Boltzmann equation in r²SCAN+rVV10, with Ga's mass set to 27 gives Cu$_{2}$InGaTe$_{4}$ in I$\bar{4}$, no. 82 (temperature: 300, mass of: Ga, mass: 27.0) a relative coherence contribution to the lattice thermal conductivity at 300 K (BTE, r2SCAN, one element's mass changed) of 0.89 %, a four-phonon contribution to the total scattering rate of heat-carrying phonons at 300 K with one element's mass modified (BTE, r2SCAN) of 16.8 %, a phonon MFP at 50% κ$_{L}$ accumulation at 300 K from the r2SCAN BTE with the atomic mass of one element modified of 166.1 nm, a κ$_{L}$ along a at 300 K (BTE, r2SCAN, one element's mass modified) of 8.54 W/m·K, a phonon thermal conductivity along the b axis at T = 300 K from r²SCAN Boltzmann transport calculations with the mass of one atomic species modified of 8.54 W/m·K and a lattice thermal conductivity along the c axis at 300 K (BTE, r2SCAN, one element's mass modified) of 7.89 W/m·K. Boltzmann equation in r²SCAN, with Mg's mass set to 89 gives CuMgInTe3 in Cc (temperature: 300, grain: 20, mass of: Mg, mass: 89.0) a relative coherence contribution to the lattice thermal conductivity at 300 K (BTE, r2SCAN, one element's mass changed) of 2.45 %, a four-phonon contribution to the total scattering rate of heat-carrying phonons at 300 K with one element's mass modified (BTE, r2SCAN) of 15.6 %, a phonon MFP at 50% κ$_{L}$ accumulation at 300 K from the r2SCAN BTE with the atomic mass of one element modified of 106.2 nm, a κ$_{L}$ along a at 300 K (BTE, r2SCAN, one element's mass modified) of 5.20 W/m·K, a phonon thermal conductivity along the b axis at T = 300 K from r²SCAN Boltzmann transport calculations with the mass of one atomic species modified of 4.69 W/m·K and a lattice thermal conductivity along the c axis at 300 K (BTE, r2SCAN, one element's mass modified) of 5.30 W/m·K. Boltzmann equation in r²SCAN, with Ca's mass set to 87.6 gives Ca2BiScO6 in P21/c (temperature: 300, mass of: Ca, mass: 87.6) a relative coherence contribution to the lattice thermal conductivity at 300 K (BTE, r2SCAN, one element's mass changed) of 11.09 %, a four-phonon contribution to the total scattering rate of heat-carrying phonons at 300 K with one element's mass modified (BTE, r2SCAN) of 12.7 %, a phonon MFP at 50% κ$_{L}$ accumulation at 300 K from the r2SCAN BTE with the atomic mass of one element modified of 58.2 nm, a κ$_{L}$ along a at 300 K (BTE, r2SCAN, one element's mass modified) of 3.44 W/m·K, a phonon thermal conductivity along the b axis at T = 300 K from r²SCAN Boltzmann transport calculations with the mass of one atomic species modified of 3.60 W/m·K and a lattice thermal conductivity along the c axis at 300 K (BTE, r2SCAN, one element's mass modified) of 3.70 W/m·K. Boltzmann equation in r²SCAN, with Be's mass set to 65.4 gives Zn$_{3}$BeSe$_{4}$ in P$\bar{4}$3m, no. 215 (temperature: 300, grain: 20, mass of: Be, mass: 65.4) a relative coherence contribution to the lattice thermal conductivity at 300 K (BTE, r2SCAN, one element's mass changed) of 1.32 %, a four-phonon contribution to the total scattering rate of heat-carrying phonons at 300 K with one element's mass modified (BTE, r2SCAN) of 12.5 %, a phonon MFP at 50% κ$_{L}$ accumulation at 300 K from the r2SCAN BTE with the atomic mass of one element modified of 108.3 nm, a κ$_{L}$ along a at 300 K (BTE, r2SCAN, one element's mass modified) of 15.40 W/m·K, a phonon thermal conductivity along the b axis at T = 300 K from r²SCAN Boltzmann transport calculations with the mass of one atomic species modified of 15.40 W/m·K and a lattice thermal conductivity along the c axis at 300 K (BTE, r2SCAN, one element's mass modified) of 15.40 W/m·K. Boltzmann equation in r²SCAN, with Au's mass set to 50 gives Na2AuSb in Cmcm (temperature: 300, mass of: Au, mass: 50.0) a relative coherence contribution to the lattice thermal conductivity at 300 K (BTE, r2SCAN, one element's mass changed) of 14.72 %, a four-phonon contribution to the total scattering rate of heat-carrying phonons at 300 K with one element's mass modified (BTE, r2SCAN) of 18.9 %, a phonon MFP at 50% κ$_{L}$ accumulation at 300 K from the r2SCAN BTE with the atomic mass of one element modified of 11.0 nm, a κ$_{L}$ along a at 300 K (BTE, r2SCAN, one element's mass modified) of 0.92 W/m·K, a phonon thermal conductivity along the b axis at T = 300 K from r²SCAN Boltzmann transport calculations with the mass of one atomic species modified of 0.80 W/m·K and a lattice thermal conductivity along the c axis at 300 K (BTE, r2SCAN, one element's mass modified) of 1.15 W/m·K. Boltzmann equation in r²SCAN+rVV10, with S's mass set to 79 predicts that Mg$_{3}$ZnS$_{4}$ in Pmn2$_{1}$, no. 31 (temperature: 300, mass of: S, mass: 79.0) has a relative coherence contribution to the lattice thermal conductivity at 300 K (BTE, r2SCAN, one element's mass changed) of 0.93 %, a four-phonon contribution to the total scattering rate of heat-carrying phonons at 300 K with one element's mass modified (BTE, r2SCAN) of 14.3 %, a phonon MFP at 50% κ$_{L}$ accumulation at 300 K from the r2SCAN BTE with the atomic mass of one element modified of 104.2 nm, a κ$_{L}$ along a at 300 K (BTE, r2SCAN, one element's mass modified) of 16.03 W/m·K, a phonon thermal conductivity along the b axis at T = 300 K from r²SCAN Boltzmann transport calculations with the mass of one atomic species modified of 15.48 W/m·K and a lattice thermal conductivity along the c axis at 300 K (BTE, r2SCAN, one element's mass modified) of 16.89 W/m·K. Boltzmann equation in r²SCAN, with Sr's mass set to 40.1 predicts that cubic antiperovskite Sr$_{3}$BiN (temperature: 300, grain: 50, mass of: Sr, mass: 40.1) has a relative coherence contribution to the lattice thermal conductivity at 300 K (BTE, r2SCAN, one element's mass changed) of 8.38 %, a four-phonon contribution to the total scattering rate of heat-carrying phonons at 300 K with one element's mass modified (BTE, r2SCAN) of 12.0 %, a phonon MFP at 50% κ$_{L}$ accumulation at 300 K from the r2SCAN BTE with the atomic mass of one element modified of 4.9 nm, a κ$_{L}$ along a at 300 K (BTE, r2SCAN, one element's mass modified) of 3.36 W/m·K, a phonon thermal conductivity along the b axis at T = 300 K from r²SCAN Boltzmann transport calculations with the mass of one atomic species modified of 3.36 W/m·K and a lattice thermal conductivity along the c axis at 300 K (BTE, r2SCAN, one element's mass modified) of 3.36 W/m·K. Boltzmann equation in r²SCAN, with Ba's mass set to 87.6 gives Ba$_{6}$HfO$_{8}$ in Fm$\bar{3}$m, no. 225 (temperature: 300, mass of: Ba, mass: 87.6) a relative coherence contribution to the lattice thermal conductivity at 300 K (BTE, r2SCAN, one element's mass changed) of 22.08 %, a four-phonon contribution to the total scattering rate of heat-carrying phonons at 300 K with one element's mass modified (BTE, r2SCAN) of 12.8 %, a phonon MFP at 50% κ$_{L}$ accumulation at 300 K from the r2SCAN BTE with the atomic mass of one element modified of 6.4 nm, a κ$_{L}$ along a at 300 K (BTE, r2SCAN, one element's mass modified) of 2.06 W/m·K, a phonon thermal conductivity along the b axis at T = 300 K from r²SCAN Boltzmann transport calculations with the mass of one atomic species modified of 2.06 W/m·K and a lattice thermal conductivity along the c axis at 300 K (BTE, r2SCAN, one element's mass modified) of 2.06 W/m·K.